compound  space group  system  functional  remark  result
Sb3 Te4 Y8  C2/m  Bi-on-Sb substitution (site 1 of 2), on 1 of 6 sublattice sites  PBEsol  -  substitutional energy 0.64 eV
TaPd2Cu  P4/mmm  (110) surface, 8.0 Å film  r2SCAN  doubtful  N(E) within ~0.2 eV of E_F 0.715 states/eV per atom
AgCl  P42/mnm  Cd substituting for Ag, 1 in 16  PET-OMat-S (machine-learned potential)  -  substitutional energy -0.21 eV
C4 Hf2 Nb3 Ti3  P3m1  neutral Hf on the Nb site (site 1 of 3), 48-atom supercell, referenced to the pure elements  PET-OMAD-S (machine-learned potential)  -  ΔE_f -0.14 eV
ordered Al₀.₅Ga₀.₅O  Imm2  -  r2SCAN  -  computed band-gap energy 3.16 eV
Ca1 Ni4 O8  R-3m  Sb-on-Ni substitution (site 1 of 2), 6.25% Sb doping  PBEsol  -  N(E) within ~0.4 eV of E_F 0.440 states/eV per atom; DOS spin polarization near E_F 53.86 %; net spin magnetization integrated over the cell 8.99 Bohr magnetons; maximum site-projected spin moment 1.065 Bohr magnetons
YScPt2  Fm-3m  (110) surface, 4.8 Å film  PBEsol  -  computed band-gap energy 0.00 eV
In3 Pd12 W1  P4/mmm  neutral missing Pd atom (site 2 of 5), 32-atom supercell, referenced to the pure elements  r²SCAN+rVV10  -  ΔE_f 1.48 eV
beta-distrontium silicate  P2₁/c  Cu-on-Si substitution, on 1 of 4 sublattice sites  r²SCAN+rVV10  -  substitutional energy 10.04 eV
Ag1 Ga1 Zn1  -  (11-20)-oriented film, film thickness ~9 Å  BEEF-vdW  doubtful  N(E) within ~0.2 eV of E_F 0.326 states/eV per atom
Au3 Cu7  C2/m  (100) slab, t_film = 13.3 Å  r2SCAN  doubtful  N(E) within ~0.2 eV of E_F 0.250 states/eV per atom
SiO2  C2/c  Re substituting for Si (site 1 of 2), 1 in 18  LDA  doubtful: it includes the strain energy of another functional's geometry  substitutional energy 8.35 eV
Cu1 Nb5  P4/mmm  -  r2SCAN  -  atomic volume 17.0 A^3/atom
Al1 F6 Mn1 Tl1  P312  neutral He interstitial, 27-atom supercell, referenced to the pure elements  PBEsol  -  ΔE_f 0.11 eV
Y4Au5In  P4/mmm  -  r2SCAN  -  atomic volume 22.5 A^3/atom
Nb1 Re1 S4  P-1  freestanding sheet, layer count 1  r²SCAN+D3(BJ)  -  formation energy -0.89 eV/atom
As3 Ga4 N1  Pm  P-on-N substitution, on 1 of 4 sublattice sites  PBEsol0  doubtful  computed max. energy gap near E_F 0.294 eV; computed highest occupied to lowest unoccupied eigenvalue gap 0.294 eV
Ni5 Pd1 Se4 Te4  Imm2  -  HSE06  -  N(E) within ~0.4 eV of E_F 0.427 states/eV per atom
Cl4 Cs2 F2 Se1  I4/mmm  neutral interstitial Cl, supercell of 36 atoms  r2SCAN  -  net spin magnetization integrated over the cell 1 Bohr magnetons; maximum site-projected spin moment 0.503 Bohr magnetons
B1 Pd6 Y2  Fm-3m  Co-on-Pd substitution, on 1 of 24 sublattice sites  r²SCAN+rVV10  doubtful: it includes the strain energy of another functional's geometry  substitutional energy 1.23 eV
Zn8S4Se3Te  Pmm2  neutral Zn vacancy (site 5 of 5), 32-atom cell, from the pure elements  SevenNet-0 (machine-learned potential)  -  ΔE_f 2.62 eV
YbMgGe  Pnma  neutral Mg-on-Ge antisite, 24-atom cell  MS-PBEl  -  N(E) within ~0.4 eV of E_F 0.295 states/eV per atom
ordered Mg₀.₂Hg₀.₄Zn₀.₄Se  I-4m2  In-on-Zn substitution, on 1 of 10 sublattice sites  r2SCAN  -  unit-cell parameter a 4.196 angstrom; lattice parameter c 30.05 angstrom; average bond length at the dopant site (4 nearest neighbors) 2.634 angstrom; lattice volume change on a per-atom basis 1.732 %
Cr2 Mo1 N4 Nb1  P3m1  neutral interstitial N, 32-atom supercell, referenced to the pure elements  r²SCAN+rVV10  doubtful: the cells may be in different spin or electronic states, so their differences needn't come from the stated change  ΔE_f 1.42 eV
Ge8 Sc3 Y1  C222  -  r²SCAN+SOC  -  N(E) within ~0.4 eV of E_F 0.385 states/eV per atom
Br2 O1 Rb4  I4/mmm  (100) slab, t_film = 5.4 Å  r2SCAN  -  ionization energy 2.32 eV
Sr2Cu6As5  I4/mmm  -  PBEsol  -  softest optical mode frequency at q = 0 (negative if unstable) -47.55 cm⁻¹
Mg4ZnIn5  P4/mmm  (110) surface, 6.7 Å film  LDA  -  E_vac − E_F 4.14 eV
aluminium antimonide  -  Hg-on-Al substitution, on 1 of 27 sublattice sites  r2SCAN  -  substitutional energy 1.32 eV
Nb1 Ti5  Amm2  (010) slab, t_film = 9.8 Å  r²SCAN+D3(BJ)-ATM  doubtful: it includes the strain energy of another functional's geometry  surface energy γ 2.22 J/m^2
Cl6 Cs2 In1 K1  Fm-3m  Hg-on-In substitution, on 1 of 4 sublattice sites  PBEsol  -  computed max. energy gap near E_F 3.104 eV; computed highest occupied to lowest unoccupied eigenvalue gap 0.000 eV
Al1 In1 N6 Sc4  Cmmm  -  PET-OMat-S+D3(BJ) (machine-learned potential)  doubtful: the cell and its end members may not have kept one structure  mixing enthalpy with respect to I4/mmm Sc₂InN₃ and I4/mmm Sc₂AlN₃ 20.47 meV/atom